Calculated properties

r²SCAN+rVV10 predicts that Ca2PtInGaAs3 in P-3m1 has a V/N of 23.6 Å^3/atom.